DFT results

r²SCAN with HSE06 band edges predicts that Al on Si's site in Na2MgSi5O12 (P2/c) (site 2f at 0.5 0.85 0.25) (remark: further charges may be stable) has a no. of unpaired electrons for defect charge 0 of 1 and a no. of unpaired electrons for defect charge -1 of 0.00.
r²SCAN+rVV10 with HSE06 band edges gives Mg on Pr's site in Rb3Pr3P4S16 (P-1) (site 2i at 0.25 0.47 1.0) (remark: further charges may be stable) a no-phonon line energy for electron trapping by the defect in charge state 0 of 2.52 eV, a lattice relaxation energy for electron capture by the 0 charge state of 0.72 eV, an average phonon energy for electron capture in charge state 0 of 37 meV, a lower-bound estimate of the Huang–Rhys parameter S for electron trapping in charge state 0 of 19.5, a classical barrier for nonradiative electron capture in the 0 charge state of 1.13 eV and an Eem (radiative e⁻ capture, initial charge 0) of 1.80 eV.
r2SCAN predicts that the Ca3Al2As4(110) surface (C2/c) (Ca termination above As) has a displacement of surface calcium atoms away from the middle of the slab of -0.20 angstrom.
r²SCAN+rVV10 predicts that the Tl2Pb(SeO4)2(11-20) surface (R-3m) (2 O termination above Tl2PbSe2O4) has a displacement of surface oxygen atoms away from the middle of the slab of 0.06 angstrom.